DFT results

HSE06 predicts that Ge substituting for Sn in Zr3SnN (space group Cmcm) (1 in 6) has a DOS near E_F (about ±0.4 eV) of 0.366 states/eV per atom.

rVV10 predicts that Cd_Mn in AlB2-type manganese diboride (site fraction 1/8) has a DOS near E_F (about ±0.4 eV) of 0.350 states/eV per atom, a spin polarisation near the Fermi level of 17.05 %, a net spin magnetization integrated over the cell of 3.441 μ_B and a maximum site-projected spin moment of 2.698 μ_B.

HSE06 gives neutral Vac_Pd (12-fold site) in Pd6Sn2Te (space group P-62m, #189) (27-atom supercell) a DOS near E_F (about ±0.4 eV) of 0.313 states/eV per atom.

PBEsol predicts that Ge substituting for Sb (site 3 of 3) in Ga4AlSb5 (space group F222) (1 in 15) has a DOS near E_F (about ±0.4 eV) of 0.391 states/eV per atom.

HSEsol gives PtAu2Zn (space group P4mm, #99) a DOS near E_F (about ±0.4 eV) of 0.236 states/eV per atom.

r2SCAN predicts that Au substituting for Co in Fe4CoAl5 (space group P4/mmm) (1 in 4) (remark: doubtful) has a DOS near E_F (about ±0.4 eV) of 0.522 states/eV per atom, a spin polarisation near the Fermi level of -20.73 %, a net spin magnetization integrated over the cell of 13.02 μ_B and a maximum site-projected spin moment of 2.522 μ_B.

HSE06 gives Ti_Nb (site 1 of 2) in ZrNb2VN4 (space group Pmm2, #25) (site fraction 1/8) a DOS near E_F (about ±0.4 eV) of 0.307 states/eV per atom.

TM predicts that neutral Vac_Mo (site 1 of 2) in MoSiC2 (space group R3m, #160) (32-atom supercell) has a DOS near E_F (about ±0.4 eV) of 0.377 states/eV per atom.

r2SCAN predicts that O_F (6-fold site) in Rb2PdF5 (space group P4/mmm, #123) (site fraction 1/20) has a DOS near E_F (about ±0.4 eV) of 0.106 states/eV per atom.

HSE06 predicts that neutral Pt_Al (next to 6 Al and 8 Ni) in PtNi5Al6 (space group Pmmm, #47) (24-atom supercell) has a DOS near E_F (about ±0.4 eV) of 0.336 states/eV per atom.

r2SCAN gives ordered Co2FeSi0.75Ge0.25 (space group P4/mmm, #123) a DOS near E_F (about ±0.4 eV) of 0.371 states/eV per atom, a maximum site-projected spin moment of 3.178 μ_B and a ΔE_mix vs. Pm-3m Co2FeSi and Pm-3m Co2FeGe of 3.728 meV/atom.

r2SCAN+SOC predicts that La_Ce in CeFe2P2 (space group I4/mmm, #139) (site fraction 1/5) has a DOS near E_F (about ±0.4 eV) of 1.042 states/eV per atom.